DFT results

Calculations on the (001) surface of AgAl3As2Se2 (P-4m2) with the study of adsorption in HSE06 (starting from r2SCAN+rVV10's structures) yield an adsorption energy of S by HSE06 of 1.08 eV.